Relaxed structures from a DFT study of these cases:
- O on N's site with added H near the interface of Al2O3 on GaN(0001)
- O on N's site near the interface of Al2O3 on GaN(0001)

They can include metastable forms and reference structures, such as a clean host or a free molecule. Learned potentials proposed many of the starting structures, and made any amorphous part.

A periodic cell (Al52Ga75H5N74O80, charge +1, net moment 1 μB), relaxed in HSE06:
286
Lattice="11.4785 0 0 -0.4415 11.47 0 -0.3313 -0.3754 23.6772" pbc="T T T"
N 7.868 5.5 0.043
N 0.799 10.093 0.037
N 8.749 2.46 0.116
N 2.533 4.008 0.079
N 10.961 4.789 0.129
N 6.548 0.176 0.233
N 0.341 1.691 0.193
N 4.758 6.269 0.162
N 6.969 8.557 0.152
N 3.913 9.37 0.179
N 1.69 7.066 0.259
N 10.049 7.834 0.29
N 9.162 10.892 0.282
Ga 5.167 1.485 0.664
Ga 2.165 2.193 0.686
Ga 7.363 3.74 0.667
Ga 4.325 4.472 0.732
Ga 2.552 10.629 0.732
Ga 8.309 0.734 0.848
Ga 10.482 3.012 0.766
Ga 1.232 5.245 0.796
Ga 9.581 6.007 0.796
Ga 6.564 6.754 0.764
Ga 3.495 7.58 0.8
Ga 0.343 8.365 0.821
Ga 5.677 9.832 0.817
Ga 10.971 11.341 0.794
Ga 8.691 9.088 0.879
N 5.194 1.444 2.66
N 2.12 2.196 2.662
N 10.512 2.978 2.725
N 7.411 3.731 2.673
N 4.331 4.494 2.698
N 6.544 6.79 2.73
N 3.459 7.573 2.74
N 2.548 10.625 2.703
N 10.961 11.382 2.741
N 8.3 0.696 2.778
N 1.243 5.269 2.755
N 9.622 6.018 2.756
N 0.355 8.343 2.759
N 8.734 9.094 2.806
N 5.662 9.86 2.757
Ga 3.444 0.936 3.33
Ga 5.658 3.214 3.318
Ga 2.581 3.962 3.31
Ga 4.776 6.277 3.34
Ga 1.692 7.076 3.343
Ga 6.519 0.189 3.358
Ga 0.361 1.702 3.354
Ga 8.736 2.486 3.367
Ga 10.943 4.752 3.371
Ga 7.848 5.5 3.355
Ga 10.064 7.806 3.385
Ga 6.967 8.572 3.396
Ga 3.884 9.368 3.355
Ga 0.803 10.122 3.392
Ga 9.188 10.886 3.394
N 6.529 0.186 5.31
N 3.432 0.936 5.297
N 0.354 1.7 5.322
N 8.757 2.472 5.329
N 5.665 3.218 5.285
N 2.586 3.963 5.279
N 7.862 5.512 5.314
N 4.77 6.291 5.302
N 1.691 7.081 5.301
N 10.071 7.8 5.344
N 6.978 8.588 5.344
N 3.881 9.369 5.311
N 0.789 10.11 5.343
N 9.194 10.879 5.347
N 10.974 4.756 5.363
Ga 1.296 5.278 5.745
Ga 5.196 1.445 5.939
Ga 7.421 3.733 5.95
Ga 4.353 4.497 5.905
Ga 6.543 6.798 5.94
Ga 3.462 7.585 5.929
Ga 5.649 9.875 5.947
Ga -0.084 -0.081 5.989
Ga 8.296 0.679 5.955
Ga 2.112 2.196 5.953
Ga 10.516 2.962 5.992
Ga 9.616 6.022 5.977
Ga 0.347 8.326 5.966
Ga 8.754 9.09 5.973
Ga 2.552 10.63 5.962
O 1.718 5.402 7.728
N 8.28 0.641 7.91
N 5.169 1.445 7.891
N 2.087 2.214 7.925
N 7.427 3.728 7.907
N 4.386 4.504 7.856
N 9.537 6.022 7.931
N 6.525 6.828 7.887
N 3.473 7.619 7.884
N 0.344 8.293 7.93
N 8.774 9.081 7.927
N 5.645 9.887 7.895
N 2.527 10.626 7.916
N -0.075 -0.09 7.95
N 10.47 2.907 7.956
H 0.792 5.132 8.136
Ga 5.671 3.211 8.509
Ga 4.774 6.31 8.489
Ga 6.981 8.622 8.517
Ga 3.893 9.398 8.538
Ga 6.504 0.193 8.556
Ga 3.42 0.917 8.578
Ga 0.335 1.673 8.649
Ga 8.698 2.399 8.557
Ga 2.743 3.881 8.57
Ga 7.776 5.533 8.572
Ga 1.764 7.226 8.607
Ga 10.056 7.77 8.602
Ga 0.779 10.094 8.61
Ga 9.192 10.869 8.581
Ga 10.606 4.661 8.746
N 5.61 3.25 10.433
N 4.76 6.318 10.41
N 6.973 8.668 10.448
N 6.464 0.242 10.502
N 3.379 0.926 10.53
N 8.712 2.433 10.492
N 2.575 3.983 10.482
N 7.776 5.531 10.533
N 1.679 7.011 10.533
N 3.836 9.371 10.475
N 9.205 10.877 10.527
N 0.327 1.628 10.639
N 10.05 7.736 10.55
N 0.79 10.002 10.57
N 10.776 4.712 10.672
Ga 1.163 5.199 10.988
Ga 7.372 3.71 11.066
Ga 4.369 4.561 11.088
Ga 6.486 6.88 11.083
Ga 3.482 7.586 11.097
Ga 8.757 9.104 11.101
Ga 5.613 9.921 11.078
Ga 8.255 0.648 11.185
Ga 5.129 1.515 11.172
Ga 2.104 2.205 11.21
Ga 10.434 2.874 11.217
Ga 2.523 10.608 11.21
Ga 9.475 6.032 11.337
Ga 0.314 8.227 11.262
Ga -0.524 11.251 11.304
H 8.294 0.592 12.723
O 1.095 5.028 12.823
O 6.561 7.412 12.838
O 4.774 1.937 12.941
O 7.303 3.363 12.882
O 4.755 4.775 12.923
O 3.864 7.51 12.889
O 9.065 8.952 12.925
O 5.295 10.009 12.883
O 1.837 2.469 13.036
O 10.383 2.971 13.129
O -0.258 10.691 13.093
O 2.534 10.831 13.083
O 8.987 6.142 13.169
O 0.22 7.833 13.152
Al 8.114 7.686 13.685
Al 5.593 3.295 13.759
Al 0.505 3.592 13.804
Al 5.273 8.405 13.821
Al 8.694 2.905 13.926
Al 4.029 6.077 13.921
Al 0.839 6.369 13.941
Al 4.131 10.92 13.961
Al 10.555 9.19 14.086
Al 1.117 11.113 14.31
Al 2.847 2.383 14.518
O 8.652 1.324 14.759
O -0.289 5.225 14.825
O 2.43 6.186 14.757
Al 9.325 5.752 14.943
O 6.956 8.635 14.862
O 5.54 0.478 15.015
O 4.127 3.572 15.003
O 4.233 9.437 14.983
O 5.075 6.88 15.06
O 9.639 7.636 15.112
O 3.067 0.72 15.194
O 0.428 0.766 15.187
O 6.671 2.975 15.223
O 8.964 4.035 15.198
O 0.695 9.598 15.229
O 9.438 10.251 15.217
Al 10.15 0.505 15.373
O 1.366 3.127 15.352
Al 7.029 1.167 15.601
O 7.515 5.954 15.677
Al 7.962 9.646 15.949
Al 6.492 7.335 16.135
Al 7.454 4.229 16.303
Al 4.512 0.841 16.507
Al 2.426 6.494 16.505
Al 0.631 1.979 16.641
Al -0.157 5.082 16.634
O 7.257 11.098 16.565
Al 4.337 3.952 16.733
Al 4.065 9.166 16.673
O 10.333 1.465 16.831
O 2.59 8.216 16.846
O 0.743 6.527 16.867
Al 0.964 9.066 16.888
O 9.73 5.833 16.955
Al 9.607 7.616 17.04
O 7.961 8.282 17.087
O 6.153 1.442 17.21
O 3.811 2.358 17.286
O 5.914 4.513 17.374
O 3.223 5.211 17.411
O 5.321 8.06 17.358
O 10.755 8.907 17.443
O 0.013 3.573 17.505
O 3.981 10.759 17.47
O 8.508 3.828 17.778
Al 9.559 2.464 18.027
Al 7.149 0.37 18.084
O 1.509 1.401 18.127
O 1.543 9.847 18.468
Al 9.061 5.361 18.704
O 8.501 1.188 18.755
Al 3.294 2.321 18.975
O 9.69 7.211 19
Al 5.067 7.686 19.074
Al 10.278 9.325 19.122
Al 1.535 -0.023 19.203
Al 5.888 4.639 19.202
O 5.91 10.8 19.258
O -0.629 11.035 19.315
Al 0.312 3.476 19.383
O 2.136 3.681 19.361
O 10.709 4.963 19.449
Al 2.925 5.325 19.376
O 4.645 6.016 19.421
O 3.741 8.82 19.431
O 8.687 10.128 19.375
Al 4.094 10.658 19.366
O 10.562 2.209 19.498
O 1.667 6.647 19.451
O 3.39 0.604 19.604
Al 1.936 8.45 19.649
Al 9.863 0.513 19.686
O 4.804 3.275 19.674
O 7.532 5.205 19.708
Al -0.203 6.669 19.817
O 6.494 8.105 19.944
Al 7.115 9.694 19.874
O 0.106 8.504 20.082
O 1.582 -0.283 21.137
O 6.738 2.101 21.349
O 0.537 3.629 21.313
O 3.045 5.143 21.303
O 3.978 10.627 21.323
O 9.323 0.637 21.417
O 5.807 4.775 21.532
O 2.035 8.651 21.47
O 3.406 2.287 21.553
Al 5.242 2.945 21.552
O 8.966 3.862 21.59
Al 7.603 5.131 21.647
O 10.78 6.32 21.559
O 7.245 9.76 21.642
Al 3.165 0.458 21.67
O 8.02 6.921 21.729
O 4.831 7.646 21.743
O 10.031 9.264 21.749
Al 0.477 9.595 21.764
Al 8.35 2.14 21.904
Al 2.238 3.647 21.857
Al 10.61 4.523 21.917
Al 6.633 8.072 21.889
Al 4.482 5.9 21.974
Al 3.663 9.007 21.998
Al 9.627 7.528 22.14
Al 8.769 10.48 22.138
H 6.255 -0.23 22.891
H -0.019 1.295 22.851
H 1.351 6.714 22.917
N 3.099 0.513 23.649
N 5.269 2.866 23.651

A periodic cell (Al52Ga75H5N74O80, charge +1, net moment 1 μB), relaxed in HSE06:
286
Lattice="11.4785 0 0 -0.4415 11.47 0 -0.3313 -0.3754 23.6772" pbc="T T T"
N 7.86 5.499 0.044
N 0.793 10.088 0.039
N 8.74 2.458 0.116
N 2.525 4.006 0.078
N 10.954 4.787 0.128
N 6.538 0.173 0.234
N 0.336 1.689 0.196
N 4.747 6.267 0.172
N 6.962 8.556 0.153
N 3.904 9.365 0.185
N 1.683 7.063 0.26
N 10.044 7.833 0.293
N 9.155 10.89 0.28
Ga 5.16 1.484 0.666
Ga 2.159 2.195 0.693
Ga 7.353 3.739 0.667
Ga 4.312 4.47 0.743
Ga 2.545 10.627 0.735
Ga 8.3 0.73 0.845
Ga 10.474 3.009 0.765
Ga 1.225 5.243 0.796
Ga 9.574 6.005 0.796
Ga 6.555 6.752 0.766
Ga 3.482 7.576 0.813
Ga 0.34 8.359 0.829
Ga 5.668 9.829 0.821
Ga 10.965 11.337 0.791
Ga 8.683 9.086 0.878
N 5.187 1.443 2.662
N 2.114 2.202 2.672
N 10.502 2.974 2.722
N 7.395 3.731 2.674
N 4.308 4.492 2.714
N 6.531 6.789 2.732
N 2.541 10.622 2.705
N 10.954 11.375 2.737
N 8.289 0.692 2.775
N 1.229 5.265 2.751
N 9.612 6.017 2.753
N 3.439 7.565 2.756
N 0.353 8.333 2.77
N 8.724 9.092 2.805
N 5.649 9.856 2.761
Ga 3.436 0.934 3.33
Ga 0.354 1.696 3.345
Ga 5.642 3.215 3.323
Ga 2.554 3.973 3.341
Ga 4.766 6.275 3.348
Ga 6.509 0.186 3.358
Ga 8.723 2.484 3.357
Ga 10.936 4.75 3.368
Ga 7.839 5.5 3.352
Ga 1.675 7.053 3.376
Ga 10.056 7.806 3.381
Ga 6.957 8.57 3.397
Ga 3.871 9.361 3.363
Ga 0.796 10.116 3.393
Ga 9.179 10.885 3.39
N 6.519 0.181 5.312
N 3.427 0.932 5.295
N 0.348 1.69 5.309
N 8.737 2.469 5.318
N 5.642 3.224 5.292
N 2.543 3.981 5.323
N 10.945 4.748 5.346
N 7.853 5.516 5.311
N 4.762 6.288 5.31
N 1.667 7.046 5.346
N 10.063 7.806 5.338
N 6.968 8.587 5.344
N 3.868 9.355 5.32
N 0.785 10.105 5.343
N 9.186 10.88 5.342
Ga 5.189 1.445 5.939
Ga 7.407 3.737 5.941
Ga 4.323 4.5 5.915
Ga 1.229 5.263 5.878
Ga 6.535 6.796 5.941
Ga 3.444 7.569 5.938
Ga 5.637 9.87 5.949
Ga 11.39 -0.086 5.983
Ga 8.288 0.678 5.951
Ga 2.106 2.188 5.95
Ga 10.504 2.952 5.952
Ga 9.608 6.027 5.956
Ga 0.339 8.326 5.975
Ga 8.745 9.092 5.966
Ga 2.546 10.627 5.965
N -0.073 -0.096 7.945
N 8.294 0.664 7.907
N 5.176 1.45 7.89
N 2.103 2.192 7.91
N 10.507 2.945 7.911
N 7.412 3.744 7.895
N 4.3 4.517 7.866
O 1.231 5.288 7.924
N 9.626 6.016 7.915
N 6.546 6.812 7.89
N 3.429 7.564 7.894
N 0.346 8.303 7.934
N 8.769 9.086 7.92
N 5.633 9.878 7.898
N 2.532 10.622 7.917
Ga 6.513 0.199 8.549
Ga 8.722 2.443 8.532
Ga 5.639 3.231 8.499
Ga 4.779 6.301 8.491
Ga 6.98 8.618 8.512
Ga 3.872 9.369 8.535
Ga 3.432 0.918 8.578
Ga 0.347 1.664 8.629
Ga 2.62 3.921 8.565
Ga 10.832 4.711 8.61
Ga 7.839 5.529 8.557
Ga 1.699 7.131 8.592
Ga 10.062 7.791 8.591
Ga 0.789 10.089 8.613
Ga 9.194 10.876 8.575
H 0.777 3.491 9.478
N 5.636 3.258 10.421
N 4.789 6.324 10.409
N 6.989 8.673 10.442
N 6.489 0.25 10.495
N 3.399 0.927 10.531
N 8.746 2.46 10.465
N 2.619 3.988 10.511
N 7.814 5.537 10.517
N 1.699 7.021 10.54
N 10.069 7.756 10.539
N 3.852 9.375 10.472
N 9.219 10.885 10.521
N 0.344 1.62 10.641
N 10.867 4.759 10.567
N 0.805 10.01 10.574
Ga 7.397 3.719 11.049
Ga 1.227 5.221 11.026
Ga 4.408 4.567 11.086
Ga 6.517 6.882 11.073
Ga 3.501 7.59 11.087
Ga 8.769 9.114 11.097
Ga 5.631 9.927 11.064
Ga 8.282 0.674 11.165
Ga 5.152 1.522 11.162
Ga 2.128 2.203 11.221
Ga 10.47 2.917 11.166
Ga 2.54 10.612 11.21
Ga 9.516 6.043 11.296
Ga 0.334 8.236 11.262
Ga -0.513 11.251 11.308
H 8.328 0.643 12.703
O 1.096 5.038 12.841
O 6.591 7.403 12.831
O 4.796 1.941 12.926
O 7.316 3.368 12.865
O 4.774 4.78 12.925
O 3.886 7.51 12.881
O 9.083 8.961 12.92
O 5.322 10.004 12.873
O 1.841 2.474 13.044
O 10.391 3.014 13.084
O 9.03 6.141 13.141
O -0.241 10.698 13.096
O 2.553 10.836 13.087
O 0.234 7.844 13.155
Al 5.602 3.298 13.75
Al 8.144 7.683 13.675
Al 0.505 3.6 13.805
Al 5.3 8.396 13.811
Al 8.711 2.907 13.897
Al 4.041 6.08 13.918
Al 4.157 10.904 13.946
Al 0.843 6.382 13.957
Al 10.571 9.201 14.083
Al 1.131 11.126 14.318
Al 2.838 2.394 14.534
O 8.659 1.329 14.745
O -0.283 5.227 14.829
O 2.442 6.196 14.756
Al 9.338 5.745 14.927
O 6.972 8.632 14.851
O 5.536 0.481 15.006
O 4.127 3.575 15
O 4.256 9.431 14.975
O 5.092 6.878 15.054
O 9.646 7.631 15.102
O 3.053 0.734 15.207
O 0.425 0.776 15.185
O 6.67 2.977 15.214
O 8.972 4.029 15.181
O 0.705 9.608 15.232
O 9.446 10.253 15.215
Al 10.15 0.508 15.373
O 1.358 3.138 15.357
Al 7.03 1.171 15.588
O 7.528 5.952 15.662
Al 7.969 9.646 15.94
Al 6.506 7.333 16.127
Al 7.461 4.228 16.29
Al 4.509 0.842 16.5
Al 2.434 6.497 16.505
Al 0.628 1.983 16.644
Al -0.15 5.084 16.638
O 7.26 11.099 16.552
Al 4.34 3.954 16.73
Al 4.076 9.165 16.665
O 10.33 1.471 16.83
O 2.598 8.219 16.841
O 0.747 6.536 16.855
Al 0.97 9.066 16.888
O 9.735 5.83 16.954
Al 9.613 7.613 17.032
O 7.968 8.281 17.079
O 6.154 1.44 17.198
O 3.813 2.36 17.285
O 5.918 4.516 17.366
O 3.222 5.21 17.409
O 5.329 8.058 17.352
O 10.758 8.904 17.44
O 0.019 3.577 17.51
O 3.982 10.758 17.463
O 8.507 3.828 17.771
Al 9.55 2.461 18.029
Al 7.146 0.365 18.073
O 1.507 1.401 18.128
O 1.544 9.846 18.469
Al 9.059 5.36 18.701
O 8.495 1.183 18.751
Al 3.291 2.32 18.974
O 9.691 7.212 18.997
Al 5.067 7.684 19.067
Al 10.276 9.321 19.119
Al 1.532 -0.025 19.204
Al 5.887 4.64 19.195
O 5.907 10.797 19.25
O -0.633 11.033 19.311
Al 0.309 3.475 19.384
O 2.135 3.679 19.364
Al 2.925 5.323 19.377
O 4.644 6.015 19.415
O 1.663 6.645 19.448
O 3.74 8.817 19.427
O 8.684 10.124 19.374
Al 4.09 10.654 19.362
O 10.556 2.208 19.497
O 10.704 4.963 19.451
O 3.389 0.601 19.602
Al 9.859 0.51 19.684
O 4.802 3.277 19.672
O 7.53 5.202 19.706
Al 1.935 8.448 19.651
Al -0.206 6.669 19.819
O 6.489 8.104 19.945
Al 7.111 9.693 19.873
O 0.104 8.503 20.082
O 1.579 -0.286 21.137
O 0.532 3.628 21.313
O 3.043 5.142 21.305
O 3.973 10.622 21.325
O 9.317 0.636 21.415
O 6.73 2.101 21.353
O 5.801 4.776 21.537
O 2.032 8.647 21.47
O 3.403 2.285 21.552
Al 5.235 2.947 21.552
O 8.959 3.861 21.59
Al 7.597 5.13 21.648
O 10.775 6.319 21.559
O 7.239 9.758 21.642
Al 3.161 0.456 21.671
O 8.015 6.92 21.73
O 4.826 7.643 21.748
O 10.027 9.263 21.749
Al 0.474 9.591 21.765
Al 8.342 2.139 21.904
Al 2.234 3.645 21.857
Al 10.604 4.521 21.917
Al 6.627 8.07 21.889
Al 4.476 5.898 21.985
Al 3.658 9.004 22.003
Al 9.623 7.527 22.142
Al 8.764 10.478 22.136
H 6.243 -0.235 22.892
H -0.019 1.294 22.854
H 1.348 6.714 22.919
N 3.092 0.512 23.652
N 5.258 2.867 23.656

A periodic cell (Al52Ga75H5N74O80), relaxed in HSE06:
286
Lattice="11.4785 0 0 -0.4415 11.47 0 -0.3313 -0.3754 23.6772" pbc="T T T"
N 7.863 5.504 0.037
N 0.795 10.095 0.029
N 8.741 2.463 0.109
N 2.528 4.012 0.072
N 10.956 4.793 0.118
N 6.965 8.56 0.149
N 6.541 0.178 0.227
N 0.338 1.694 0.185
N 4.753 6.272 0.162
N 3.909 9.372 0.178
N 1.687 7.071 0.25
N 10.046 7.838 0.283
N 9.158 10.893 0.273
Ga 5.163 1.49 0.666
Ga 2.16 2.199 0.69
Ga 7.355 3.745 0.668
Ga 4.315 4.476 0.74
Ga 2.547 10.632 0.731
Ga 8.303 0.734 0.842
Ga 10.476 3.015 0.761
Ga 1.227 5.25 0.791
Ga 9.577 6.011 0.794
Ga 6.559 6.756 0.768
Ga 3.488 7.581 0.807
Ga 0.341 8.366 0.823
Ga 5.672 9.834 0.82
Ga 10.967 11.343 0.788
Ga 8.688 9.089 0.879
N 5.19 1.45 2.655
N 2.115 2.206 2.66
N 10.502 2.978 2.711
N 7.395 3.738 2.668
N 4.312 4.497 2.702
N 1.232 5.274 2.737
N 9.614 6.022 2.744
N 6.536 6.791 2.73
N 3.449 7.571 2.744
N 2.543 10.626 2.696
N 10.955 11.38 2.728
N 8.291 0.694 2.767
N 0.352 8.343 2.757
N 8.727 9.095 2.803
N 5.654 9.86 2.756
Ga 3.438 0.939 3.327
Ga 0.355 1.702 3.344
Ga 5.641 3.223 3.329
Ga 2.557 3.978 3.336
Ga 6.511 0.191 3.359
Ga 8.722 2.488 3.355
Ga 10.94 4.755 3.367
Ga 7.846 5.504 3.361
Ga 4.768 6.276 3.354
Ga 1.681 7.067 3.362
Ga 10.06 7.806 3.387
Ga 6.961 8.573 3.401
Ga 3.875 9.366 3.361
Ga 0.797 10.123 3.392
Ga 9.183 10.888 3.393
N 6.519 0.184 5.307
N 3.432 0.935 5.281
N 0.347 1.695 5.296
N 8.726 2.47 5.304
N 5.636 3.232 5.292
N 2.543 3.985 5.298
N 10.954 4.749 5.328
N 7.864 5.517 5.317
N 4.765 6.287 5.311
N 1.677 7.075 5.309
N 10.068 7.8 5.34
N 6.971 8.586 5.344
N 3.874 9.363 5.311
N 0.786 10.116 5.336
N 9.189 10.88 5.341
Ga 5.188 1.45 5.942
Ga 2.108 2.193 5.947
Ga 7.402 3.739 5.95
Ga 4.306 4.5 5.939
Ga 1.243 5.291 5.86
Ga 3.449 7.577 5.936
Ga 11.393 -0.074 5.993
Ga 8.289 0.68 5.953
Ga 10.495 2.955 5.951
Ga 9.63 6.013 5.984
Ga 6.54 6.792 5.951
Ga 0.345 8.335 5.973
Ga 8.751 9.089 5.973
Ga 5.641 9.873 5.951
Ga 2.549 10.633 5.964
O 1.305 5.421 7.793
N -0.073 -0.079 7.947
N 8.282 0.649 7.905
N 5.179 1.45 7.888
N 2.116 2.163 7.885
N 10.448 2.909 7.881
N 7.39 3.743 7.899
N 4.251 4.507 7.885
N 9.674 5.974 7.94
N 6.554 6.801 7.895
N 3.452 7.583 7.887
N 0.346 8.326 7.928
N 8.776 9.075 7.922
N 5.639 9.878 7.897
N 2.538 10.619 7.913
Ga 8.701 2.434 8.525
Ga 5.607 3.242 8.506
Ga 4.771 6.285 8.49
Ga 6.984 8.613 8.511
Ga 3.878 9.372 8.534
Ga 6.509 0.198 8.55
Ga 3.429 0.921 8.568
Ga 0.348 1.717 8.625
Ga 2.502 3.926 8.602
Ga 7.866 5.519 8.563
Ga 1.71 7.147 8.563
Ga 10.075 7.768 8.591
Ga 0.786 10.105 8.606
Ga 9.2 10.878 8.571
Ga 10.916 4.629 8.666
H 0.807 3.73 9.198
N 5.642 3.259 10.43
N 4.785 6.328 10.411
N 6.987 8.68 10.441
N 6.482 0.252 10.497
N 3.396 0.931 10.527
N 8.743 2.458 10.466
N 7.801 5.545 10.524
N 1.687 7.006 10.522
N 10.059 7.764 10.541
N 3.847 9.373 10.474
N 9.217 10.893 10.518
N 0.342 1.633 10.637
N 2.656 3.997 10.565
N 10.814 4.784 10.65
N 0.802 10.014 10.571
Ga 7.4 3.722 11.048
Ga 1.207 5.188 11.013
Ga 4.41 4.569 11.098
Ga 6.508 6.888 11.064
Ga 3.485 7.581 11.076
Ga 8.771 9.122 11.086
Ga 5.625 9.929 11.061
Ga 8.279 0.677 11.162
Ga 5.145 1.529 11.16
Ga 2.124 2.223 11.206
Ga 10.471 2.93 11.163
Ga 0.333 8.229 11.241
Ga 2.536 10.618 11.2
Ga 9.503 6.047 11.31
Ga -0.509 11.272 11.292
H 8.317 0.633 12.702
O 6.568 7.423 12.826
O 4.799 1.942 12.937
O 7.324 3.369 12.871
O 4.8 4.793 12.942
O 1.118 5.027 12.851
O 3.866 7.511 12.88
O 9.073 8.971 12.919
O 5.311 10.013 12.874
O 1.837 2.451 13.05
O 10.397 2.997 13.101
O -0.248 10.703 13.091
O 2.548 10.847 13.084
O 8.994 6.161 13.158
O 0.229 7.846 13.15
Al 5.61 3.307 13.747
Al 8.121 7.7 13.663
Al 0.515 3.587 13.793
Al 5.278 8.405 13.802
Al 8.723 2.914 13.896
Al 4.035 6.084 13.919
Al 0.842 6.379 13.941
Al 4.151 10.92 13.942
Al 10.567 9.203 14.067
Al 1.125 11.132 14.299
Al 2.844 2.396 14.528
O 8.658 1.34 14.753
O -0.295 5.25 14.829
O 2.434 6.206 14.765
Al 9.328 5.762 14.922
O 6.966 8.641 14.854
O 5.541 0.48 15.011
O 4.123 3.582 15.003
O 4.24 9.44 14.972
O 5.081 6.892 15.056
O 9.649 7.645 15.111
O 3.059 0.741 15.212
O 0.427 0.781 15.18
O 6.662 2.985 15.225
O 8.967 4.042 15.184
O 0.708 9.621 15.23
O 9.447 10.259 15.212
Al 10.151 0.513 15.364
O 1.358 3.145 15.361
Al 7.029 1.181 15.589
O 7.52 5.96 15.677
Al 7.97 9.653 15.937
Al 6.499 7.344 16.123
Al 7.461 4.234 16.293
Al 4.508 0.846 16.499
Al 2.421 6.495 16.512
Al 0.628 1.981 16.636
Al -0.166 5.078 16.629
O 7.263 11.104 16.553
Al 4.344 3.957 16.73
Al 4.066 9.167 16.659
O 10.333 1.458 16.833
O 2.586 8.221 16.847
O 0.747 6.504 16.901
Al 0.973 9.097 16.887
O 9.727 5.84 16.963
Al 9.615 7.624 17.024
O 7.969 8.294 17.083
O 6.153 1.442 17.203
O 3.816 2.365 17.29
O 5.919 4.518 17.373
O 3.232 5.217 17.415
O 5.325 8.067 17.351
O 10.767 8.91 17.442
O -0.009 3.568 17.507
O 3.98 10.76 17.461
O 8.509 3.83 17.773
Al 9.566 2.47 18.021
Al 7.152 0.371 18.072
O 1.503 1.405 18.126
O 1.551 9.861 18.47
O 8.5 1.193 18.748
Al 9.061 5.367 18.697
Al 3.297 2.328 18.976
O 9.696 7.229 19.004
Al 5.068 7.69 19.065
Al 10.273 9.316 19.122
Al 1.531 -0.015 19.205
Al 5.89 4.646 19.198
O 5.909 10.804 19.248
O -0.632 11.031 19.315
Al 0.309 3.479 19.381
O 2.133 3.686 19.354
O 10.706 4.969 19.449
Al 2.93 5.328 19.373
O 4.648 6.023 19.419
O 3.743 8.824 19.426
O 8.683 10.131 19.369
Al 4.091 10.662 19.355
O 10.561 2.209 19.5
O 1.674 6.652 19.459
O 3.391 0.609 19.599
Al 1.94 8.456 19.647
Al 9.86 0.514 19.679
O 4.803 3.285 19.674
O 7.534 5.211 19.705
Al -0.197 6.674 19.812
O 6.492 8.108 19.94
Al 7.111 9.697 19.868
O 0.114 8.51 20.08
O 1.582 -0.276 21.134
O 6.732 2.108 21.344
O 0.536 3.635 21.308
O 3.048 5.143 21.3
O 3.977 10.631 21.319
O 9.316 0.639 21.41
O 3.402 2.291 21.545
O 5.806 4.783 21.529
O 2.039 8.659 21.466
Al 5.238 2.953 21.554
O 8.962 3.866 21.584
Al 7.602 5.137 21.648
O 10.78 6.325 21.553
O 7.24 9.764 21.636
Al 3.164 0.462 21.67
O 8.018 6.927 21.724
O 4.829 7.65 21.742
O 10.027 9.268 21.736
Al 0.477 9.599 21.76
Al 8.344 2.144 21.9
Al 2.236 3.651 21.857
Al 10.607 4.528 21.911
Al 6.631 8.075 21.888
Al 4.48 5.904 21.978
Al 3.664 9.012 22
Al 9.626 7.532 22.135
Al 8.765 10.483 22.132
H -0.017 1.298 22.843
H 6.245 -0.23 22.886
H 1.351 6.723 22.909
N 3.095 0.518 23.645
N 5.261 2.872 23.646
